First-principles data

At the DFT (PBEsol) level, the Ga₃AlN₄(010) surface [Cm, No. 8] (film thickness 7.9 Å) shows a surface formation energy of 2.0 J/m². According to DFT (PBEsol), the CuInGa₃(010) surface [P2₁/m, No. 11] (film thickness 7.8 Å) has an electronic density of states near the Fermi level (within about 0.2 eV) of 0.379 states/eV per atom. At the HISS level, the MoPt₂Cu(110) surface [P4/mmm, No. 123] (film thickness 3.9 Å) shows a computed electronic band gap of 0.0 eV. At the PET-OMat-S+D3(BJ) (machine-learned potential) level, Hf4Se5S3 [Pm] shows a Voigt–Reuss–Hill shear modulus of 23.73 GPa, a Hill Young's modulus E_H of 58.83 GPa, an excess enthalpy over a mechanical mixture of R3̄m HfS₂ and R3̄m HfSe₂ of 3.508 meV/atom and a ν_H of 0.240. At the DFT (PBEsol) level, MgAgP [F4̄3m, No. 216] shows a polycrystalline longitudinal sound velocity of 5.055 km s⁻¹, a polycrystalline transverse sound velocity of 2.667 km s⁻¹ and a Debye temperature from elastic wave velocities of 335.9 K. At the N12 level, the marcasite-type osmium ditelluride(010) surface (film thickness 12.8 Å) shows an IP of 4.4 eV. At the optB88-vdW level, In replacing Zn (InZn) in PdCuZnAl [P4mm, No. 99] (substitution level 1/8) (remark: doubtful: it includes the strain energy of another functional's geometry) shows a substitution energy of 0.5 eV. At the EV93 level, a neutral vacant Mg site (VMg) (site 2 of 2) in Mg₂PbMnO₆ [R3, No. 146] (40-atom supercell) shows a computed widest DOS gap near the Fermi level E_F of 0.903 eV and a computed highest occupied to lowest unoccupied eigenvalue gap of 0.000 eV.